Simulation summary

Crystal, Space group, Case, Theory, Lattice parameter c [Å], Volumetric mass density [g cm⁻³], Average nearest-neighbour interatomic distance [Å], Shortest center-to-vertex distance in the Co coordination polyhedron [Å], d_max from Co to its first coordination shell [Å], ε_⊥ (normal to the (101̄0) plane) [%]
intermetallic CoCu, No. 187, +2.25% equibiaxial strain in (101̄0), PBEsol, 4.277, 9.025, 2.443, 2.443, 2.582, -1.765